First-principles data

crystal, space group, method, result
Ca2Pd3PtSb4, P-4m2, DFT-r2SCAN, plasma frequency 4.04 eV; rms Fermi velocity 6.12 ×10⁵ m/s; resistivity times mean free path 19.6 ×10⁻¹⁶ Ω m²; lowest plasma frequency 3.39 eV; highest plasma frequency 4.32 eV; resistivity times mean free path along best axis 17.0 ×10⁻¹⁶ Ω m²
GePdSr, P2_13, DFT-r2SCAN, plasma frequency 2.47 eV; rms Fermi velocity 5.23 ×10⁵ m/s; resistivity times mean free path 42.9 ×10⁻¹⁶ Ω m²
Sr2Au2Al, Fdd2, DFT-r2SCAN, plasma frequency 3.30 eV; rms Fermi velocity 4.04 ×10⁵ m/s; resistivity times mean free path 20.1 ×10⁻¹⁶ Ω m²; lowest plasma frequency 2.18 eV; highest plasma frequency 4.34 eV; resistivity times mean free path along best axis 11.9 ×10⁻¹⁶ Ω m²
Au2NiPtSn6, P2_1/c, DFT-r2SCAN, plasma frequency 3.58 eV; rms Fermi velocity 5.60 ×10⁵ m/s; resistivity times mean free path 23.2 ×10⁻¹⁶ Ω m²; lowest plasma frequency 3.28 eV; highest plasma frequency 3.81 eV; resistivity times mean free path along best axis 20.6 ×10⁻¹⁶ Ω m²